Computed values

Crystal  Symmetry  Functional  Remark  Energy of formation [eV per atom]
MgCdSi2SbAs3  P1  r2SCAN+rVV10  doubtful: it includes the strain energy of another functional's geometry  -0.21